β-Si3N4(0001) with 6.0 NH2 and 6.0 NH per nm², gain peak (mostly the antisymmetric deformation of CH3 bonded to N) in the infrared difference spectrum (after less before, reacting groups only, field normal to the surface, 20 cm-1 line width) of the step N-H* + SiMe2(NMe2)2 → N-SiMe(NMe2)2* + CH4, 1.5 nm² cell by r²SCAN+rVV10 (remark: such values missed their lab check in r2SCAN+rVV10; the product may have lower forms) → harmonic wavenumber 1507 cm-1
otherwise H-terminated Si(110), band of the bend of SiH bonded to Ge and two Si (mixed with the bend of SiH bonded to three Si; 3 modes per cell) at the reacting site before the step SiH2Cl2(g) → SiHCl2* + H* (at two bonded surface atoms (bare Ge and bare Ge)), computational cell 1.3 nm² in area by rev-vdW-DF2 → harmonic wavenumber (intensity-weighted mean) 604 cm-1
beta-gallium sesquioxide (C2/m), C–N complex (CO–NO), charge -1, at a 3-fold site of O, C1 but nearly Cs symmetry, local vibrational mode: the 2nd highest of 2, shared by the defect's C and N by r2SCAN meta-GGA (remark: its lab check passed, but had no case like this; may lie within the host's longitudinal optical band) → harmonic wavenumber 819 cm-1
sapphire (aluminum(III) oxide), Ge–N complex (GeAl–NO), charge 0, C1 symmetry, local vibrational mode: the only one by HSE06 at r²SCAN's lattice (remark: its lab check passed, but had no case like this) → harmonic wavenumber 945 cm-1
α-cristobalite SiO2(101) slab bearing 4.9 single silanols (≡Si-OH) per square nanometer of surface, band of the O-H stretch of OH bonded to Si (one mode per cell) at the reacting site after the step O-H* + SiMe3Cl → O-SiMe2Cl* + CH4, computational cell 1.6 nm² in area by r²SCAN+rVV10 (remark: such values missed their lab check in r2SCAN+rVV10; the product may have lower forms) → harmonic wavenumber 3780 cm-1, anharmonic wavenumber (Morse estimate) 3590 cm-1, harmonic wavenumber with D in place of H 2753 cm-1
monoclinic HfO2 (P21/c), C on O's site next to Mg on Hf's site, charge +2, at a 3-fold site of O, C1 symmetry, local vibrational mode: the 2nd highest of 3, mainly a stretch of O-C by r2SCAN meta-GGA (remark: its lab check passed, but had no case like this) → harmonic wavenumber 1113 cm-1, harmonic wavenumber (¹³C in place of ¹²C at the defect's C) 1087 cm-1, harmonic wavenumber (¹⁸O in place of ¹⁶O at an O 1.33 Å from the defect's C) 1093 cm-1
Ru(0001) (clean), band of the antisymmetric C-H stretch of CH2 bonded to C and S (mixed with the antisymmetric C-H stretch of CH3 bonded to C; one mode per cell) at the reacting site after the step EtSH → SEt* + H* (EtSH dissociates at a bond to H), computational cell 1.0 nm² in area by rev-vdW-DF2 (remark: such values missed their lab check in r2SCAN+rVV10; the product may have lower forms) → harmonic wavenumber 3025 cm-1
H-passivated Ge(100)-2×1 surface made up of H–Ge–Ge–H dimers, band of the Ge-H stretch of GeH bonded to three Ge (3 modes per cell) at the reacting site after the step Ge-H* + Hf(NMe2)4 → Ge-Hf(NMe2)3* + HNMe2, computational cell 1.3 nm² in area by rev-vdW-DF2 (remark: the product may have lower forms) → harmonic wavenumber (intensity-weighted mean) 1931 cm-1